{"compound": "H₂NiO₂", "space_group": "#164", "system": "Cu replacing Ni, 1 out of 9", "method": "rev-vdW-DF2", "remark": "doubtful: the moment doesn't fit the electron count, so bands are partly filled on this k-mesh", "theoretical maximum gap around the Fermi energy [eV]": 0.722, "theoretical E_gap (HOMO-LUMO) [eV]": 0.000, "measured": "H2NiO2 (P-3m1): optical gap = 3.7 eV (approximate, p-type, discharged electrode material, optical absorption)"}
{"compound": "Mg₆S₃Te₂Se", "space_group": "#157", "system": "(101̄0)-oriented surface, 12.8 Å slab", "method": "PBEsol+D3(BJ)", "electron affinity (EA) [eV]": 3.5}
{"compound": "NiAg₂Cu₂Al₅", "space_group": "#8", "system": "Sn replacing Al (next to 4 Ag, 1 Cu and 1 Ni), 1 out of 15", "method": "PBEsol", "density of electronic states g(E) within roughly 0.4 eV on either side of the Fermi level [states/eV per atom]": 0.249}
{"compound": "Ta₂O₅", "space_group": "#65", "system": "W replacing Ta, 1 out of 8", "method": "PBEsol", "ΔE_sub [eV]": 3.1}
{"compound": "SiC", "space_group": "#166", "system": "(112̄0)-oriented surface, 4.6 Å slab", "method": "Tersoff (force field)", "surface energy σ [J m-2]": 2.3, "measured": "SiC (phase not stated): mean surface energy = 2.8 J/m² (ceramic)"}
{"compound": "ScCuTe2", "space_group": "P3m1", "system": "(11-20) surface, 6.4 Å film", "method": "r2SCAN", "surface energy σ [J m-2]": 0.5}
{"compound": "Sn₄Ge₄Se₇Te", "space_group": "#6", "system": "neutral Te on the Ge site (site 2 of 4), supercell of 32 atoms", "method": "HSE06@PBE", "theoretical maximum gap around the Fermi energy [eV]": 0.535, "theoretical E_gap (HOMO-LUMO) [eV]": 0.535}
{"compound": "Hf₄PtCd", "space_group": "#12", "system": "(100)-oriented surface, 11.5 Å slab", "method": "PBE", "surface energy σ [J m-2]": 2.5}
{"compound": "2H-AlP", "system": "(101̄0)-oriented surface, 6.7 Å slab", "method": "AM05", "ionization potential [eV]": 5.6}
{"compound": "PtNiTe2", "space_group": "P-3m1", "system": "(10-10) surface, 3.6 Å film", "method": "optB88-vdW", "remark": "doubtful", "vacuum work function [eV]": 4.5}
{"compound": "Li₂TaSbN₄", "space_group": "#12", "system": "(010)-oriented surface, 6.1 Å slab", "method": "LDA", "average nearest-neighbor distance [Å]": 1.990, "separation of the film's two opposite outermost atomic planes [Å]": 4.831, "shortest nearest-neighbor distance [Å]": 1.920}
{"compound": "wurtzite AlN", "space_group": "P63mc", "system": "Pb substituting for Al, under -1.5% of biaxial strain in the (0001) plane, 1 in 18", "method": "r2SCAN+rVV10", "remark": "doubtful: it includes the strain energy of another functional's geometry", "ΔE_sub [eV]": 7.4}